Calculated properties

Calculations on Mo(PhEt)2 adsorbed on Mo(110) precovered with 1.1 PhEt per nm² (1.75 nm² cell, PhEt: ethylbenzene) with optB88-vdW//rev-vdW-DF2 (remark: the same calculation in rev-vdW-DF2 missed its lab check on clean surfaces) yield an adsorption energy (negative if bound) of -1.81 eV and a change in adsorption energy from the clean surface (positive if weaker) of 0.30 eV.
With ωB97M-V//PBE0-D3(BJ) in PySCF, we obtain for the gas-phase reaction BCl2(SH) → BCl2 + SH (remark: not checked against measurements) a bond dissociation enthalpy at 298 K of 445.3 kJ/mol.
With ωB97M-V/C-PCM//B3LYP-D4 with no outer waters, we obtain for complex formation in water (C₂H₃O₂⁻ + [Bi(H₂O)₈]³⁺ ⇌ [Bi(C₂H₃O₂)(H₂O)₆]²⁺ + 2 H₂O) (ligand, in any protonation state: acetate) (remark: the same calculation in ωB97M-V/SMD missed its lab check) a log10 of the binding constant at 25 °C of 20.5.
Calculations on the gas-phase reaction SiH3F → SiH2F + H with ωB97M(2)//PBE0-D3(BJ) yield a bond dissociation enthalpy at 298 K of 395.0 kJ/mol.
Calculations on the aqueous cleavage of the Si-Sn bond of SiF3-SnH3 (a cluster model of SiGeSn) by water (3 further explicit waters, in pure water, associative path) with ωB97M-V/SMD//B3LYP-D4 (remark: this method missed its lab check) yield an electronic energy of the reactant complex relative to the separated reactants of -21.9 kJ/mol, an electronic energy of the first transition state relative to the separated reactants (Si-O forms) of -23.6 kJ/mol, an electronic energy of the first intermediate relative to the separated reactants (adduct) of -33.4 kJ/mol, an electronic energy of the second transition state relative to the separated reactants (H transfer) of -23.4 kJ/mol, an electronic energy of the second intermediate relative to the separated reactants (adduct) of -36.9 kJ/mol and an electronic energy of the third transition state relative to the separated reactants (Si-Sn breaks) of 4.8 kJ/mol.
Calculations on an O atom (bonded to 2 In, 1 Ga and 1 Zn; 3.01 Å from the defect) at an O vacancy holding one H (charge +1; as H on metal; the missing O was bonded to 2 In and 1 Zn; nearest metals In at 2.1 Å, In at 2.1 Å, Zn at 2.3 Å, Ga at 2.9 Å and Zn at 3.1 Å) in a-InGaZnO₄ with r2SCAN (remark: such values missed their lab check; a learned potential made the glass; the structure isn't a minimum in HSE06; the sign means little, as η is near 1) yield a quadrupole coupling C_Q of ¹⁷O of -2.54 MHz and a field-gradient asymmetry η of 0.93.
Calculations on [100](010) slip in molybdenum disilicide (MoSi₂) in I4/mmm (interplanar spacing 1.60 Å at the slip plane) with r2SCAN yield a slip vector length of 3.202 Å.
With ωB97X-D3(BJ), we obtain for gaseous Hf(CH3O)2(NH2)Cp a dipole moment of 0.90 D.
Calculations on the reaction NH2* + aniline → NHPh* + NH3 on a-Si₃N₄ with 4.3 NH₂/nm² and 4.3 NH/nm² (in-plane cell area 1.16 nm²) with ωB97M-V//r2SCAN+rVV10 (remark: r2SCAN+rVV10 missed its lab check on barriers; its edge-sharing tetrahedra may be unusually reactive; one patch of a glass that a learned potential made; the adsorbed and transition states count from slightly different forms of the surface; the slab has a lower form) yield an activation barrier (from the adsorbed state) of 1.95 eV.
With ωB97M-V//ωB97X-D3(BJ), we obtain for the gas-phase oxidative addition of HCl to RhCl(CO) to form RhHCl₂(CO) a Eckart tunneling factor at the highest transition state (100 °C, triplet path) of 1.4, a Eckart tunneling factor at the highest transition state (200 °C, triplet path) of 1.2, a Eckart tunneling factor at the highest transition state (300 °C, triplet path) of 1.1 and a Eckart tunneling factor at the highest transition state (400 °C, triplet path) of 1.1.
With LAK ΔSCF on r2SCAN geometries, we obtain for the O atom (of those within 4 Å) whose 1s level changes most at an O vacancy (charge +2) in a-In–Ga–Zn–O with cation ratio In:Ga:Zn = 2:1:3 (remark: not checked against measurements; a learned potential made the glass; some sites include a lasting rearrangement of the glass) a scatter (1σ) of the core-level O 1s binding-energy shift (over 8 sites) of 0.49 eV.
With r2SCAN+rVV10, we obtain for the reaction Si-H* + HfCl4 → Si-HfCl3* + HCl (ligand exchange on a hydrogen-ended surface) on H-capped Si(110) surface, one H per top-layer Si atom (in-plane supercell area 1.25 nm²) (remark: not checked against measurements) an adsorption energy before reaction (negative if bound) of -0.37 eV, a reaction energy (from the separated reactants to the separated products) of 1.62 eV, a reaction energy (from the separated reactants to the adsorbed products, before desorption) of 1.42 eV and a desorption energy of the gaseous product of 0.20 eV.
Calculations on an ordered monolayer of the thiol C7H8S (R-SH → RS* + ½ H2, R = benzyl) on bare Au(111) (4.58 molecules per nm², 2 per cell) with rev-vdW-DF2 (remark: this kind of calculation missed its lab check; without the metal adatoms that real thiolates bind; without the herringbone reconstruction) yield a monolayer thickness (from the uncoated surface's top atom to the molecules', not counting H) of 7.2 Å.
With CCSD(T)//ωB97X-D3(BJ), we obtain for the gas-phase dissociative ionization e⁻ + AlMe2(GeH3) → AlMe(GeH3) + CH3⁺ + 2 e⁻ (remark: not checked against measurements) a thermochemical threshold energy at 0 K of 13.27 eV.
With LAK on r2SCAN geometries, we obtain for an O atom (of a hydroxyl; neighbours Zn at 2.09 Å (which has 4 O), Zn at 2.10 Å (4 O), In at 2.21 Å (5 O); H at 0.983 Å; 0.98 Å from the defect) at an O vacancy holding two H (charge +2; as one H on metal and a hydroxyl; the missing O was bonded to 3 In and 1 Ga; nearest metals Ga at 1.8 Å, In at 2.3 Å, In at 2.3 Å, In at 2.3 Å and In at 3.5 Å) in a-In–Ga–Zn–O with cation ratio In:Ga:Zn = 5:1:3 (remark: such values missed their lab check; a learned potential made the glass) a quadrupole coupling C_Q of ¹⁷O of -5.53 MHz and a field-gradient asymmetry η of 0.65.
Calculations on Ru dissolved interstitially in a-SiCN:H with 39% H (charge +2 e, most stable site in each amorphous cell, cell-averaged) with r2SCAN (remark: the glass is a bond-switching model) yield a Bader charge of Ru of 0.38 e and a net spin moment of 0 μB.
Calculations on the reaction Si-O + H2O → Si-OH + H-O of one molecule with one Si-O bond in H-containing amorphous SiOCN (11 at.% H, simulated as Si₄₀O₄₀N₁₈C₁₀H₁₄) (local environment of one typical 1.66 Å bond: 2 O, 1 N and 1 C around the attacked Si, 2 Si around the departing O, with a 120° bond angle at the latter) with rev-vdW-DF2 on r2SCAN+rVV10 geometries (remark: barely checked against measurements; the glass is a bond-switching model; probably about 0.2 eV too low, to judge by coupled cluster on molecules; the attacked bond doesn't fully break) yield a transition-state energy (relative to the free gas and the empty glass) of 1.47 eV and an activation barrier (from the molecule's lowest state beside the bond) of 1.85 eV.
Calculations on an N-vacancy defect near the interface of pseudomorphically strained Al₀.₂₅Ga₀.₇₅N on GaN(0001) (1.6 Å into GaN from interface 1, Ga-face GaN (0001) / Al₀.₂₅Ga₀.₇₅N, 4-fold Ga coordination) with r2SCAN (remark: one site in one model; the same calculation in HSE06 missed its lab check) yield an effective correlation energy U (charge +2) of -0.03 eV, an effective correlation energy U (charge +1) of 2.53 eV and an effective correlation energy U (charge 0) of 0.16 eV.
Calculations on the aqueous conversion of [Mo(OH)5(H2O)]⁻ (distorted octahedral, triplet) to [Mo(OH)5]⁻ (trigonal bipyramidal, triplet) (balanced by liquid water) with r2SCAN-D4/SMD//B3LYP-D4 with no outer waters (remark: not checked against measurements) yield a standard Gibbs energy change at 25 °C of -12.2 kJ/mol.
With ωB97X-D3(BJ), we obtain for gaseous NiI (name: nickel monoiodide) a Hirshfeld charge on the Ni atom of 0.27 e, a Hirshfeld charge on the I atom of -0.27 e, a Hirshfeld spin population on the Ni atom of 1.01 and a Hirshfeld spin population on the I atom of -0.01.
Calculations on chromium substituting for lanthanum (CrLa) in hexagonal lanthana in P3̄m1 (ground-state structure at each charge state q) with HSE06 (remark: not checked against measurements) yield a relaxation volume (charge +1, Fermi level at the valence band top) of -0.6 Å³ and a relaxation volume (charge +1, Fermi level at the conduction band bottom) of 0.2 Å³.
Calculations on CF2 adsorbed on diamond(100)-(2×1), with one H on each dimer atom (coverage 0.99 per nm², intact) with r2SCAN+rVV10 yield a net Bader charge on the adsorbate of -0.03 e and a vacuum level shift on adsorption of 0.09 eV.
Calculations on the reaction [C4H7O2]* + Mo(CO)6 → [C4H7O2]Mo(CO)5* + CO at a full inhibitor layer of butanoic acid (bound by nPrCOOH + OH* → C4H7O2* + H2O; 4.5 per nm²), less one molecule per cell, on OH-terminated amorphous Al₂O₃ (7.2 OH nm⁻²) (lateral cell area 1.11 nm², under 10 Pa of gas) with transition-state theory on rev-vdW-DF2//r2SCAN+rVV10 (remark: not checked against measurements; an unconfirmed saddle; one patch of a glass that a learned potential made; the reference layer relaxed to a lower form; the slab has a lower form; with estimated vibrations) yield a log10 of the net rate per site in s⁻¹, ignoring competing reactions (150 °C) of -13.6, a log10 of the net rate per site in s⁻¹, ignoring competing reactions (250 °C) of -11.2 and a log10 of the net rate per site in s⁻¹, ignoring competing reactions (350 °C) of -9.6.
Calculations on the gas-phase reaction YCl3(py) → YCl3 + pyridine (py: pyridine) with ωB97M(2)//PBE0-D3(BJ) (remark: not checked against measurements) yield a bond dissociation enthalpy at 298 K of 161.1 kJ/mol.
With rev-vdW-DF2, we obtain for the reaction CHCHCC(C)O* → CCHCC(C)O* + H* on Ir(211) a C-H distance in the transition state (breaking bond) of 1.51 Å, a magnitude of the transition state's imaginary frequency (rigid slab) of 862 cm-1, a net Bader charge on the adsorbate in the transition state of -0.84 e and a zero-point correction to the forward barrier of -0.14 eV.
With rev-vdW-DF2, we obtain for the band of the Si-O stretch of OH bonded to Si (mixed with the motion of the slab's own bonds; the lower in wavenumber of 2 such; one mode per cell) at the reacting site after the step O-H* + Mo(NtBu)2(NMe2)2 → O-Mo(NtBu)2(NMe2)* + HNMe2 on α-cristobalite SiO2(101) with 4.9 single silanols per nm² (1.6 nm² cell) (remark: such values missed their lab check in r2SCAN+rVV10; the product may have lower forms) a harmonic wavenumber of 876 cm-1.
With HSE06, we obtain for a Ge atom (bonded to 4 Ge at 2.44 to 2.46 Å; 7.6 Å into the Ge from the interface) in a stack of Ge(111) with an overlayer of GeO₂ (remark: one small model of the interface) an intrinsic-atomic-orbital (IAO) charge of Ge (ground state) of 0.00 e.
Calculations on the aqueous cleavage of the Ga-O bond of Ga(OH)2(H2O)-OZn(OH)(H2O)2 (a cluster model of an oxide of In, Ga, Zn or Sn, such as IGZO or ITO) by HF2⁻ (pathway with the entering group first bound to the metal, at 1 M etchant with 3 more explicit waters) with LC-ωPBE-D3(BJ)/SMD//B3LYP-D4 (remark: this method missed its lab check; includes the metal's uptake of water; the metal may hold too few waters; forms with a further bridge, which can be much lower, were left out) yield a Gibbs energy of the reactant complex relative to the separated reactants (25 °C) of -14.4 kJ/mol, a Gibbs energy of the first transition state relative to the separated reactants (Ga-F forms, 25 °C) of 5.8 kJ/mol, a Gibbs energy of the intermediate relative to the separated reactants (with the bond whole and a new group other than water on the metal, 25 °C) of -9.4 kJ/mol, a Gibbs energy of the second transition state relative to the separated reactants (Ga-O breaks, 25 °C) of 10.4 kJ/mol and a Gibbs energy of the product complex relative to the separated reactants (25 °C) of -3.0 kJ/mol.
With r2SCAN, we obtain for an In atom (bonded to 6 O; 3.35 Å from the defect) at interstitial H (charge +1; as a hydroxyl; nearest metals In at 2.6 Å, In at 2.6 Å, Ga at 2.7 Å, In at 3.1 Å and Zn at 3.2 Å) in a-In–Ga–Zn–O with cation ratio In:Ga:Zn = 10:1:1 (remark: such values missed their lab check, which had only other elements; a learned potential made the glass) a quadrupole coupling C_Q of ¹¹⁵In of 163 MHz and a field-gradient asymmetry η of 0.63.
With LC-ωPBE-D3(BJ)/SMD//B3LYP-D4, we obtain for the wet chemical oxidation of the Si-Si bond of Si(SiH₃)F₂-SiH₃ (Si cluster model) with aqueous Br₂ (3 additional explicit water molecules, 1 M etchant, single-step oxidation) (remark: this method missed its lab check; the change with temperature is unreliable) a log10 of the Eyring rate per bond in s⁻¹ (80 °C, 1 mol/L of etchant) of -0.6.
With r2SCAN, we obtain for the substitutional F-F pair on Cu sites in copper (Cu) in Fm3̄m (supercell of 108 sites, pair distance 2.53 Å, ideal sites 3.57 Å apart, 4 shared host neighbours) a change in the relaxation volume on pairing of 0.4 Å³, a largest displacement of a host atom of 0.09 Å, a Bader charge of F of -0.76 e, a shortest F-Cu distance of 2.21 Å and a displacement of F off the lattice site of 0.53 Å.
With scalar-relativistic r2SCAN, we obtain for an isolated pair of neutral Al and Ir atoms (lowest electronic state found, positive if the Ir end is positive) a dipole moment (0.6 Å apart) of 1.24 D, a dipole moment (0.7 Å apart) of 0.75 D, a dipole moment (0.8 Å apart) of 0.93 D, a dipole moment (0.9 Å apart) of 1.60 D, a dipole moment (1 Å apart) of 2.58 D and a dipole moment (1.1 Å apart) of 4.49 D.